First-principles data

| crystal | space group | theory | result |
|---|---|---|---|
| TiZr3 | P63/mmc | r²SCAN | nearest neighbours (Zr–Ti) 3.09 Å |
| MoHS | P21/m | r2SCAN+rVV10 | nearest neighbours (Mo–H) 1.90 Å; nearest neighbours (Mo–S) 2.36 Å |
| C3H5F5N2Ti | P-1 | r2SCAN+rVV10 | nearest neighbours (N–H) 1.02 Å; nearest neighbours (C–H) 1.07 Å; nearest neighbours (Ti–F) 1.81 Å; nearest neighbours (H–F) 1.84 Å |
| Y2Rh2Ir3B4 | Fmmm | r²SCAN | nearest neighbours (Rh–B) 2.11 Å; nearest neighbours (Ir–B) 2.14 Å; nearest neighbours (Y–B) 2.98 Å |
| GaIr6Sc5 | Immm | r²SCAN | nearest neighbours (Sc–Ir) 2.70 Å; nearest neighbours (Ir–Ga) 2.73 Å |
| NbAt2Cl2 | Immm | r2SCAN+rVV10 | nearest neighbours (Nb–Cl) 2.34 Å; nearest neighbours (Nb–At) 2.84 Å |
| Ir3RhSc4 | I4/mmm | r²SCAN | nearest neighbours (Sc–Ir) 2.78 Å; nearest neighbours (Sc–Rh) 2.78 Å |
| Co6Hf5Sc | Cmmm | r²SCAN | nearest neighbours (Hf–Co) 2.72 Å; nearest neighbours (Sc–Co) 2.76 Å |
| NbLaO4 | Cmc21 | r²SCAN | nearest neighbours (Nb–O) 1.87 Å; nearest neighbours (La–O) 2.40 Å |
| InAgBa2 | P21/m | r²SCAN | nearest neighbours (Ag–In) 2.86 Å; nearest neighbours (Ba–Ag) 3.39 Å |
| Co7Zr4Si6 | Im-3m | r²SCAN | nearest neighbours (Co–Si) 2.34 Å; nearest neighbours (Zr–Co) 2.72 Å |
| Ga3FeSc2 | P-1 | r²SCAN | nearest neighbours (Fe–Ga) 2.42 Å; nearest neighbours (Sc–Ga) 2.88 Å |
| CuZnAl2 | R-3m | r²SCAN | nearest neighbours (Cu–Al) 2.55 Å; nearest neighbours (Zn–Al) 2.71 Å |
| Ga6Zr5Hf5 | Amm2 | r²SCAN | nearest neighbours (Hf–Ga) 2.75 Å; nearest neighbours (Zr–Ga) 2.76 Å |
| IrLa3Ba | C2/m | r²SCAN | nearest neighbours (La–Ir) 2.79 Å; nearest neighbours (Ba–La) 4.14 Å |
| IrMnLi2O6 | C2 | r2SCAN+U | nearest neighbours (Mn–O) 1.89 Å; nearest neighbours (Ir–O) 1.91 Å; nearest neighbours (Li–O) 1.96 Å |
| Ag2Ca5N2 | C2/m | r2SCAN+rVV10 | nearest neighbours (Ca–N) 2.19 Å; nearest neighbours (Ag–Ag) 2.66 Å |
| Sn2Am2O7 | Fd-3m | r²SCAN | nearest neighbours (Sn–O) 2.07 Å; nearest neighbours (Am–O) 2.29 Å |
| Ru2TaLa | P4/mmm | r²SCAN | nearest neighbours (Ta–Ru) 2.69 Å; nearest neighbours (La–Ru) 3.16 Å |
| NpTlRbTe3 | P21/m | r2SCAN+rVV10 | nearest neighbours (Tl–Te) 3.06 Å; nearest neighbours (Np–Te) 3.08 Å; nearest neighbours (Rb–Te) 3.60 Å |
| Ti2CeSr2O7 | I4/mmm | r2SCAN+U | nearest neighbours (Ti–O) 1.95 Å; nearest neighbours (Sr–O) 2.46 Å; nearest neighbours (Ce–O) 2.70 Å |
| Y2AuZn | P4/mmm | r²SCAN | nearest neighbours (Y–Au) 3.09 Å; nearest neighbours (Y–Zn) 3.09 Å |
| PtZr6As2 | P-62m | r²SCAN | nearest neighbours (Zr–Pt) 2.68 Å; nearest neighbours (Zr–As) 2.85 Å |
| Ga12Pt7Ba2 | P-6 | r²SCAN | nearest neighbours (Pt–Ga) 2.54 Å; nearest neighbours (Ba–Ga) 3.26 Å; nearest neighbours (Ba–Pt) 3.32 Å |
| Sn8InBa2 | P-1 | r²SCAN | nearest neighbours (Sn–Sn) 2.91 Å; nearest neighbours (In–Sn) 2.94 Å; nearest neighbours (Ba–Sn) 3.53 Å |
| Fe12P5 | R32 | r²SCAN | nearest neighbours (Fe–P) 2.22 Å; nearest neighbours (Fe–Fe) 2.42 Å |
| BaLa2(Te3O8)(TeO3)2 | C2/c | r²SCAN | nearest neighbours (Te–O) 1.85 Å; nearest neighbours (La–O) 2.41 Å; nearest neighbours (Ba–O) 2.75 Å |
| TlLaZnTe3 | Cmcm | r2SCAN+rVV10 | nearest neighbours (Zn–Te) 2.65 Å; nearest neighbours (La–Te) 3.20 Å; nearest neighbours (Tl–Te) 3.48 Å |
| Al2CuRh4Mn | P4/mmm | r²SCAN | nearest neighbours (Rh–Al) 2.57 Å; nearest neighbours (Rh–Cu) 2.57 Å; nearest neighbours (Mn–Rh) 2.59 Å |
| BiIn6Mg2 | C2/m | r²SCAN | nearest neighbours (Mg–In) 3.17 Å; nearest neighbours (In–In) 3.20 Å; nearest neighbours (Mg–Bi) 3.25 Å |
| Ga2InPd2 | P-3m1 | r²SCAN | nearest neighbours (Pd–Ga) 2.49 Å; nearest neighbours (Pd–In) 2.70 Å |
| GaRuMnW | F-43m | r²SCAN | nearest neighbours (Mn–Ga) 2.59 Å; nearest neighbours (W–Mn) 2.59 Å; nearest neighbours (W–Ru) 2.59 Å |